[DFT-PBE] tetragonal LaLiSb₂ (P4/nmm): cell volume per atom = 27 Å³ per atom
[DFT-PBEsol] tetragonal AgCd₂S₄Tl (I4̄): density ρ = 5.57 g/cm3, DOS at the Fermi level = 0.00 per eV per atom
[DFT-PBE] orthorhombic CFe₂NdSi (Cmcm): modulus of rigidity (G) = 58 GPa, Young's modulus (Y) = 153 GPa
[DFT-HSE06] monoclinic F₂GaHO (C2): calculated electronic band gap = 6.1 eV
[DFT-HSE06] monoclinic PtSc₄Te₅ (C2/m): calculated electronic band gap = 0.0 eV
[DFT-r2SCAN] rhombohedral HfN₂Ta₂ (R3̄m): K_0 = 287 GPa
[DFT-r2SCAN] tetragonal Ba₃Mo₂Nb₂O₁₃ (I4/mmm): density ρ = 5.94 g/cm3, energy relative to competing phases = 117 meV/atom, cohesive energy = 6.14 eV per atom, DOS at the Fermi level = 0.13 per eV per atom
[r2SCAN+U] tetragonal CaMnO₂ (P4₂/mmc): formation energy from the elements = -2.6 eV per atom
[r2SCAN+U] monoclinic BeCl₄Mn (Pc): magnetic moment = 0.0 μB/atom
[DFT-PBE] orthorhombic B₂LiNi₃ (Cccm): formation energy from the elements = -0.3 eV per atom
[DFT-r2SCAN] LiSc2Ga (Fm-3m): formation energy from the elements = -0.4 eV per atom
[DFT-r2SCAN] tetragonal MnRhSn₄ (I422): magnetic moment = 0.0 μB/atom
[DFT-PBE] orthorhombic AlF₆MgTl (Imma): magnetic moment = 0.0 μB/atom
[DFT-r2SCAN] tetragonal FeMnO₆Ta (P4̄2₁m): density ρ = 6.89 g/cm3, cohesive energy = 5.97 eV per atom
[a learned potential, harmonic, on a structure that the potential relaxed and DFT didn't] Sr(OH)2·H2O (Pm): frequency of the softest zone-centre optic mode with a machine-learning interatomic potential (negative when imaginary) = 104 1/cm, highest Γ-point phonon frequency without LO-TO splitting (machine-learning potential) = 3810 1/cm, MLIP-predicted frequency of the softest cell-doubling mode (negative for an unstable mode) = -26 1/cm, highest phonon wavenumber calculated with a machine-learning force field = 3814 1/cm
[DFT-HSE06] orthorhombic F₆FeKMn (Pmmm): HSE06 band gap = 2.07 eV
[PBEsol, harmonic] tetragonal ClF₄Pb₂Rb (P4/mmm): lowest Γ-point optical phonon frequency (PBEsol, negative if imaginary) = 27 1/cm, highest Γ-point phonon frequency without LO-TO splitting (PBEsol) = 335 1/cm, minimum phonon wavenumber over wave vectors that double the unit cell (DFT-PBEsol, negative when imaginary) = 8 1/cm, largest imaginary phonon frequency from PBEsol (shown as negative, 0 if none) = 0 1/cm, ω_max (PBEsol phonons) = 355 1/cm, mean vibrational frequency calculated with the PBEsol functional = 155 1/cm
[DFT-HSE06] cubic AlF₆RbSr (F4̄3m): calculated smallest valence-to-conduction band separation at the same k-point = 9.01 eV, density ρ = 3.45 g/cm3, energy relative to competing phases = 31 meV/atom
[PET-MAD, harmonic, on a structure that the potential relaxed and DFT didn't] tetragonal Ga₃NaP₂S₂ (P4̄m2), element: Na: frequency of the softest zone-centre optic mode with a machine-learning interatomic potential (negative when imaginary) = 64 1/cm, highest Γ-point phonon frequency without LO-TO splitting (machine-learning potential) = 390 1/cm, MLIP-predicted frequency of the softest cell-doubling mode (negative for an unstable mode) = 14 1/cm, largest imaginary phonon frequency from a machine-learning potential (given as negative, 0 if none) = 0 1/cm, highest phonon wavenumber calculated with a machine-learning force field = 404 1/cm, ⟨ω_ph⟩ (ML potential) = 226 1/cm
[DFT-r2SCAN] Ba3BiN (P63/mmc): magnetic moment = 0.0 μB/atom
[DFT-r2SCAN] ThCr2Si2-type Co₂Si₂Sr (I4/mmm): K_0 = 82 GPa
[r2SCAN linear response] orthorhombic C₂Ca₂CuK₂O₈ (Cmce): magnon bandwidth from linear-response theory = 542 meV, Curie-Weiss temperature from linear response = -313 K, magnon velocity v_m calculated by the linear-response method = 160.7 km/s
[DFT-r2SCAN] orthorhombic potassium dicyanamide (Imm2): magnetic moment = 0.0 μB/atom
[DFT-r2SCAN] tetragonal NaO₆W₂ (P4/mmm): magnetic moment = 0.0 μB/atom
[DFT-r2SCAN] monoclinic AlO₆TaTi (P2): cell volume per atom = 10 Å³ per atom
[r2SCAN+U] monoclinic CrMgO₂ (P2/c): magnetic moment = 0.0 μB/atom
[DFT-r2SCAN] tetragonal BaBeMnP₂ (P4₂/mmc): density ρ = 4.44 g/cm3, energy relative to competing phases = 46 meV/atom, cohesive energy = 4.08 eV per atom
[r2SCAN+rVV10] ReBrCl3 (Immm): maximum atomic magnetic moment μ_max = 0.99 μB, spontaneous magnetization = 0.00 T, E(lowest non-FM order) − E(FM) = -69 meV per magnetic atom
[DFT-r2SCAN] trigonal Ba₃O₉TeZr₂ (P3̄m1): formation energy from the elements = -3.0 eV per atom
[G₀W₀@HSE06] monoclinic B₂MnO₄ (C2/c), start: HSE06: HSE06+G0W0 band gap = 7.87 eV, G0W0/HSE06 lowest spin-allowed direct bandgap = 8.07 eV, splitting between majority- and minority-spin conduction band edges in HSE06-based G0W0 = 0.00 eV, VBM exchange splitting ΔE_ex (G₀W₀/HSE06) = 0.00 eV
[DFT-r2SCAN] orthorhombic B₄MnYb (Cmmm): modulus of rigidity (G) = 195.3 GPa, Young's modulus (Y) = 434 GPa
[DFT-HSE06] rock-salt NaBr (Fm-3m): calculated electronic band gap = 5.4 eV [measured: band gap = 7.5 eV (NaCl structure, approximate value)]